First-principles data

When ZrCu2Cd in Fm-3m is calculated with r2SCAN meta-GGA, the states at the Fermi level is 0.33 per eV per atom.
When Mg2NbPd3 in P4/mmm is calculated with r2SCAN meta-GGA, the states at the Fermi level is 0.38 per eV per atom.
When monoclinic Ba₂Pd₆SnSi in C2/m, No. 12 is calculated with r2SCAN meta-GGA, the states at the Fermi level is 0.41 per eV per atom.
We ran r2SCAN meta-GGA on cubic Ba₂HoReO₆ in Fm-3m, No. 225 and found that its states at the Fermi level is 0.41 per eV per atom.
We ran r2SCAN meta-GGA on tetragonal AgAu₂Al₂ in P4/mbm, No. 127 and found that its states at the Fermi level is 0.28 per eV per atom.
When trigonal Y₂H₂S in P-3m1, No. 164 is calculated with r2SCAN meta-GGA, the states at the Fermi level is 0.14 per eV per atom.
We ran r²SCAN+rVV10 on Ba2La3Se6 in C2/m and found that its states at the Fermi level is 0.32 per eV per atom.
When tetragonal Zn₂InGa₆ in P4/mmm, No. 123 is calculated with r2SCAN meta-GGA, the states at the Fermi level is 0.37 per eV per atom.